boron nitride (F-43m), Mg$_{B}$–V$_{B}$, charge -1, spin 1/2, about C1 symmetry, nucleus: N with 3 B at 1.51 to 1.53 Å, with the most spin by DFT-HSE06 (remark: the ground state is unsure) => ¹⁴N principal hyperfine coupling constant (smallest in magnitude) 12.6 MHz, ¹⁴N HFC principal value A$_{ii}$ (second largest in magnitude) 12.7 MHz, ¹⁴N hyperfine A-tensor eigenvalue with the largest absolute value 110 MHz, core contribution to A$_{iso}$(¹⁴N) -32.3 MHz
aluminium nitride, Y$_{Al}$–H$_{i}$, charge 0, spin 1/2, about Cs symmetry, nucleus: N with 4 Al at 1.88 to 1.91 Å, 2.27 Å from the atom with the most spin by DFT-HSE06 (remark: this charge is never the stable one) => ¹⁴N principal hyperfine coupling constant (smallest in magnitude) 6.68 MHz, ¹⁴N HFC principal value A$_{ii}$ (second largest in magnitude) 6.76 MHz, ¹⁴N hyperfine A-tensor eigenvalue with the largest absolute value 18.3 MHz, core contribution to A$_{iso}$(¹⁴N) -3.56 MHz